Formula & Functional & Bulk elastic modulus [GPa] \\
\hline
elpasolite cesium sodium yttrium fluoride & PBEsol & 37 \\